First-principles data

| Compound | Case | Functional | Remark | log₁₀[r(1 Torr, 25 °C)/s⁻¹] for reaction from the gas phase (r per free site) | log₁₀[r(1 Torr, 250 °C)/s⁻¹] for reaction from the gas phase (r per free site) | log₁₀[r(1 Torr, 600 °C)/s⁻¹] for reaction from the gas phase (r per free site) | log10 k (k in s⁻¹, reaction from the adsorbed state, 25 °C) | log10 k (k in s⁻¹, reaction from the adsorbed state, 250 °C) |
|---|---|---|---|---|---|---|---|---|
| amorphous SiO2 with an areal fluorine density of 4.1 atoms/nm² | etch step (*O)3SiF + CF2(g) → (*O)2SiF-CF2-*O (CF2 inserting into the Si-O back bond), at a site with one Si that starts bonded to F at 1.56, O at 1.61, O at 1.62 and O at 1.64 Å, whose 1.62 Å bond breaks, 1.45 nm² cell | transition-state theory on HSE06-D3(BJ)//r2SCAN+rVV10 | r2SCAN+rVV10 missed its lab check on barriers; one patch of a glass that a learned potential made; one site of one small amorphous model; the surface is metastable, as it has a lower form | -7.7 | -4.1 | -1.9 | -0.9 | 4.2 |